First-principles data

Calculations on niobium pentoxide (Nb2O5) (#12) (+1% uniaxial strain along [001]) with PBEsol yield a strain energy of 0.051 meV per atom and a tension-positive uniaxial stress of 0.091 GPa. With vdW-DF-C09, we obtain for Bi2OS2 (#129) (+3% biaxial strain in the (001) plane) a strain energy of 20.50 meV per atom and a ⟨σ_∥⟩ (tension positive) of 4.770 GPa.